CaPtIn (space group Pnma) was studied in derived from the RPA on formation and cohesion (on PBEsol's orbitals), where its RPA-calculated energy of formation per atom of calcium equals -2.54 eV.